In2Ga3PSb4(11-20) slab (R3m, #160), 4.3 Å thick / DFT (PBEsol) / ionization potential 5.00 eV
Al2GeS(110) slab (I-42d, #122), 7.9 Å thick / HSE06 hybrid DFT / ionization potential 5.32 eV
Ba2BiNbO6(010) slab (C2/m, #12), 9.0 Å thick / r2SCAN meta-GGA / ionization potential 4.34 eV
HfSnO4(010) slab (P2/c, #13), 11.5 Å thick / HSE06 hybrid DFT / ionization potential 8.12 eV
ZrS3, ultrathin sheet / DFT-LDA / ionization potential 6.05 eV
KZnSb (P-6m2), (11-20) surface, 11.2 Å film / HSEsol / ionization potential 3.99 eV
Mg2CdZn2Se5 (Imm2), (100) surface, 8.2 Å film / HISS / ionization potential 6.86 eV
YInGaN3, (100)-oriented film, ~11 Å thick, indexed on the ordered crystal's axes / DFT (PBEsol) / ionization potential 5.76 eV
Cs2Cd2OSe2 (C2/m), (010) surface, 6.5 Å film / r2SCAN meta-GGA / ionization potential 4.52 eV
K2CaBr4 (C2/m), (100) surface, 12.2 Å film / DFT (PBEsol) / ionization potential 6.12 eV
RbNbS3 (Cmc21), (010) surface, 12.1 Å film / GAM / ionization potential 4.55 eV
Li2SrSe2 (P-3m1), (11-20) surface, 6.4 Å film / DFT-LDA / ionization potential 4.89 eV
Rb2NaRhCl6(11-20) slab (P-3m1, #164), 10.4 Å thick / HSE06 hybrid DFT / ionization potential 7.01 eV
KNaPdS2(010) slab (Cmc21, #36), 22.0 Å thick / HSE06 hybrid DFT / ionization potential 4.26 eV
SrPO3F(001) slab (P21/c, #14), 6.9 Å thick / HSEsol / ionization potential 8.04 eV
PbO2(001) slab (Pnma, #62), 11.3 Å thick / AM05 / ionization potential 7.35 eV
ordered AlP0.8Sb0.2(100) slab (I-4, #82), 4.4 Å thick / HSE06 hybrid DFT / ionization potential 5.43 eV
NaLiBe2P2(11-20) slab (P-3m1, #164), 3.6 Å thick / DFT-LDA / ionization potential 4.42 eV
RbMoPO5Cl(100) slab (P4/nmm, #129), 12.9 Å thick / DFT (PBEsol) / ionization potential 5.04 eV
alpha-quartz GeO2(10-11) slab, 6.9 Å thick / AM05 / ionization potential 7.50 eV
ZnPSeS2 (C2/m, #12), ultrathin sheet, 1-layer / DFT-LDA / ionization potential 5.99 eV
ordered W0.2Mo0.8Se2 (Cm, #8), ultrathin sheet, 2 layers thick / HSE06+D3(BJ) (remark: doubtful) / ionization potential 5.52 eV
YZnPS (R-3m, #166), ultrathin sheet, 1-layer / HISS / ionization potential 7.12 eV
SnS (Cmc21, #36), ultrathin sheet, 5 layers thick / HISS / ionization potential 5.07 eV; vs measured: SnS (Pnma): ionisation energy 4.71 eV (single crystal, 300 K, XPS)
Hf2SSe3 (Pmn21), sheet, 3 layers / HISS (remark: doubtful) / ionization potential 6.41 eV
Sn6SSe5(010) slab (C2/m, #12), 12.6 Å thick / HISS / ionization potential 4.95 eV
YFBr2, Te substituting for Br in a sheet, 1 in 18 / HSE06 hybrid DFT / ionization potential 7.13 eV
ordered PbSe0.5Te0.5(110) slab (P2/m, #10), 11.5 Å thick / revTPSS / ionization potential 4.70 eV
ordered AlP0.6As0.4(100) slab (C2, #5), 8.8 Å thick / DFT (PBEsol) / ionization potential 5.16 eV
Mg2ZrO4(010) slab (C2/m, #12), 6.6 Å thick / MVS / ionization potential 5.58 eV
SrSnS2 (Pmn21), (110) surface, 11.7 Å film / r2SCAN meta-GGA / ionization potential 3.44 eV
Ca2MgSe3(100) slab (Immm, #71), 8.1 Å thick / r²SCAN+D3(BJ)-ATM / ionization potential 4.80 eV